{"compound": "amorphous InGaZnO4 of low density (5.24 g/cm³)", "system": "O atom (neighbours Ga at 1.86 Å (which has 3 O), Zn at 1.99 Å (4 O), In at 2.09 Å (5 O); 2.78 Å from the defect) at an O vacancy (charge 0; the missing O was bonded to 2 Ga and 1 Zn; nearest metals Ga at 1.3 Å, Ga at 1.5 Å, Zn at 3.1 Å, Ga at 3.9 Å and In at 3.9 Å), 1 eV broadening, energy scale calibrated to ZnO's measured peak", "method": "r2SCAN with a full core hole", "remark": "not checked against measurements; a learned potential made the glass", "X-ray absorption cross-section σ at O K-edge peak 1 of 4 [Mb]": 1.04, "σ_peak (O K-edge, 2nd of 4 peaks) [Mb]": 0.68, "photoabsorption cross-section σ at the 3rd of 4 O K-edge peaks [Mb]": 0.61, "O K-edge XAS intensity at the top of peak 4 of 4 (as a cross section) [Mb]": 0.45}
{"compound": "a Si dangling bond (backed by two N and one O) with added NH2 near the interface of Si4O5N2 on Si(001)", "system": "4.1 Å into the amorphous Si4O5N2 from interface 1", "method": "DFT-HSE06", "remark": "one site in one model; the site was built around H, so may be tight; a lower structure may be missing; the passivant also bonds to other atoms; not checked against measurements", "E_b (positive if bound) relative to an isolated NH2 radical at fixed charge 0 [eV]": 2.77, "binding energy (positive if bound) relative to a free NH2 radical, Fermi level at the VBM of Si [eV]": 2.77, "energy released on binding a free NH2 radical, Fermi level at the middle of the Si band gap [eV]": 2.77, "E_b relative to an isolated NH2 radical (positive if bound), E_F at the conduction-band minimum of Si [eV]": 2.77}